Calculations on a surface Si atom (bonded to 4 Ti and Si, and to C of the adsorbate; level with the adsorbate-free surface's top heavy atom) beside intact adsorbed CF on bare (001) surface of C54-TiSi₂ (coverage 0.64 per nm²) with r2SCAN+rVV10 (remark: the thin slab distorts; the surface is metastable, as it has a lower form; at best metastable, as a reacted form is lower) yield a shortest Si–Ti bond length of 2.54 Å, a maximum Si–Ti bond length of 2.82 Å, a d_Si-Si of 2.58 Å and an interatomic distance of the Si-C bond (substrate to adsorbate) of 1.86 Å.